Q: What does r2SCAN give for the (001) surface plane of tetragonal Ru₂Zr₈N₅ (P4/nmm)?
A: The work function is 1.89 eV.

Task: estimate the r2SCAN result for the (010) surface of Sc8ThGe2S8 (C2).
Answer: surface energy 0.88 J/m²

Q: What does r2SCAN give for the (01-18) surface plane of rhombohedral Ta₄CN₃ (R3m)?
A: The surface energy is 2.45 J/m².

Q: What does HSE06 give for CuHg6Zn8CmSe8S8 (Cm)?
A: The computed band gap is 1.32 eV.

Task: estimate the r2SCAN+rVV10 result for the (10-2) surface plane of monoclinic ordered In₀.₈₇₅Ga₀.₁₂₅S (Pm).
Answer: surface energy 0.70 J/m²

Task: estimate the r2SCAN result for W6Fe6C (Fd-3m).
Answer: bulk modulus 264 GPa

Task: estimate the r2SCAN result for tetragonal Cu₆Ca₂P₅ (I4/mmm).
Answer: density 5.26 g/cm³, energy above competing phases 1 meV/atom, cohesive energy 3.97 eV/atom and states at Fermi level 0.17 per eV per atom

Q: What does r2SCAN give for the (311) surface of Co2ZrIn (Fm-3m)?
A: The surface energy is 2.11 J/m².

Task: estimate the r2SCAN result for tetragonal W₄Nb₄Ta₁₄CsAs₄ (P4/mmm).
Answer: mean surface energy of the equilibrium shape 0.64 J/m², share of the equilibrium shape on its main form of face 77 %, flatness of the equilibrium shape 6.75, elongation of the equilibrium shape 1 and formation energy of a 5 nm particle -0.086 eV per atom

Task: estimate the r2SCAN result for the (311) surface plane of tetragonal Ru₂VSc (P4/mmm).
Answer: surface energy 2.34 J/m²

Q: What does r2SCAN give for a neutral N vacancy in Zn3Sc2N4 (P63/mmc)?
A: The change of the net moment by a vacancy is 1 μB.

Task: estimate the HSE06 result for Pb8ThZr6TcO24 (R3).
Answer: computed band gap 3.20 eV